Calculated properties

dehydrated amorphous SiO2 with strained, exposed Si sites and 1.4 free OH/nm², C atom (bonded to 3 H and C; 1.1 Å above the adsorbate-free surface's top heavy atom; one of 2 alike) of intact adsorbed SiH2(NEt2)2, at a coverage of 0.69/nm²; r2SCAN ΔSCF on r2SCAN+rVV10 geometries (remark: not checked against measurements; one small patch, and a learned potential made the glass; the surface is metastable, as it has a lower form; at best metastable, as a reacted form is lower); ΔBE(C 1s) relative to the C bonded to 3 H and C in gaseous bis(diethylamino)silane: 0.49 eV; initial-state part of the C 1s shift (relative to C bonded to 3 H and C in gaseous SiH2(NEt2)2): 1.07 eV; final-state (screening) part of the C 1s shift (relative to C bonded to 3 H and C in gaseous SiH2(NEt2)2): -0.58 eV
a-HfO2 (6.7 OH/nm²), C atom (in CHF2; bonded to H and 2 F, and to O of the surface) of reacted CF2 (turned into CHF2 (with H from the slab, on Hf and O)), at a coverage of 0.84/nm²; PBEsol ΔSCF on r2SCAN+rVV10 geometries (remark: not checked against measurements; one small patch, and a learned potential made the glass; other products may be lower); C 1s chemical shift referenced to the carbon atom bonded to 2 F in the free CF2 molecule: -3.30 eV